Simulation summary

crystal; symmetry; system; theory; remark; result; measured
Sr2MgIn3; Cm; -; r2SCAN meta-GGA; -; "lattice constant a 11.84 Å; lattice constant b 5.046 Å; lattice constant c 8.193 Å; density 5.004 g/cm³; mean distance to the nearest neighbour 3.123 Å; β of the conventional cell 132.5 °"; -
InPdMg5; P4/mmm, #123; -; HSEsol; -; computed band gap 0.00 eV; -
Sc4Si5Ge3; Cm, #8; -; PET-OMat-S (machine-learned potential); -; energy of formation -0.52 eV per atom; -
Ga4In3P6As; R3m, #160; (0001) plane strained biaxially by +1%; PET-OMAD-S (machine-learned potential); -; "energy relative to the unstrained cell 1.947 meV/atom; mean in-plane stress, positive in tension 1.385 GPa"; -
AlCd3Pt4; I4/mmm, #139; -; optPBE-vdW; -; "elastic constant C33 202.3 GPa; elastic constant C44 55.16 GPa; transverse speed of sound in a polycrystal 1.868 km/s; elastic Debye temperature 242.8 K"; -
Zn3Hg2Mg3S8; P3m1, #156; -; r2SCAN meta-GGA; -; volume 22.2 Å³ per atom; -
NbTi2Sb; Ama2, #40; -; r2SCAN meta-GGA; -; "lattice constant a 5.237 Å; lattice constant b 7.317 Å; lattice constant c 7.469 Å; density 7.204 g/cm³; mean distance to the nearest neighbour 2.682 Å"; -
Sn2Al6Mn; P-62m, #189; -; r²SCAN+rVV10; -; "density of states within about 0.2 eV of the Fermi level 0.296 states/eV per atom; spin polarisation near the Fermi level -14.61 %; largest spin moment on one atom 1.121 μB"; -
PdV5; P4/mmm, #123; (001) plane strained biaxially by +1.6%; r2SCAN meta-GGA; -; "density of states within about 0.2 eV of the Fermi level 1.037 states/eV per atom; energy relative to the unstrained cell 6.141 meV/atom; mean in-plane stress, positive in tension 4.641 GPa"; -
WMo3; P2/m; -0.75% uniaxial strain along [001]; DFT (PBEsol); -; computed band gap 0.00 eV; -
Ga4BAs4Sb; R3m, #160; -; PET-MAD-S 1.6 (machine-learned potential); -; energy of formation -0.18 eV per atom; -
C2H4N2Se2; P21/c, #14; -; GW (G0W0 from HSE06); -; computed band gap 3.89 eV; -
PtZr3Hf3Sb2; P-62m, #189; -; PET-MAD-S 1.6 (machine-learned potential); -; "elastic constant C44 64.89 GPa; Poisson's ratio (Hill average) 0.295; longitudinal speed of sound in a polycrystal 4.198 km/s; transverse speed of sound in a polycrystal 2.265 km/s; elastic Debye temperature 269.8 K"; -
InHf4C3; P63/mmc, #194; -; r2SCAN meta-GGA; -; computed band gap 0.00 eV; -
corundum-type V2O3; -; [11-20] axis strained by +3%, remaining dimensions unchanged; HSE06 hybrid DFT; -; largest spin moment on one atom 1.902 μB; unstrained V2O3 (R-3c): ordered moment 1.2 μB (for V)
C2I4O2Pt2; C2/c; +1.6% biaxial strain in the (010) plane; HSE06+D3(BJ); -; computed band gap 2.54 eV; -
Pd6Zn2B; Fm-3m, #225; -; PET-MAD-S 1.6 (machine-learned potential); -; volume 14.1 Å³ per atom; -
tetragonal Zn3P2; -; -; PBE0@PBE; -; computed band gap 1.76 eV; band gap 1.5 eV
GaTlHf4N2; P-6m2, #187; -; MS1; -; density of states within about 0.2 eV of the Fermi level 0.301 states/eV per atom; -
SnHfTe4; P-3m1, #164; -; r²SCAN+D3(BJ); -; volume 31.9 Å³ per atom; -
C4H10Cl2N6O4Zn; P21/c, #14; external pressure of 2 GPa; DFT (PBEsol); without LO-TO splitting; top optical phonon 3396 cm⁻¹; -
Hf5Ga3; P63/mcm; +0.8% biaxial strain in the (0001) plane; DFT (PBEsol); -; "density of states within about 0.4 eV of the Fermi level 0.803 states/eV per atom; energy relative to the unstrained cell 2.128 meV/atom; mean in-plane stress, positive in tension 2.274 GPa"; -
Pd5Rh; Cmmm, #65; -; r²SCAN+SOC; -; density of states within about 0.2 eV of the Fermi level 1.923 states/eV per atom; -
K3BBi2; C2/c, #15; -; HSE06 hybrid DFT; -; mean electron mass 0.41 electron masses; -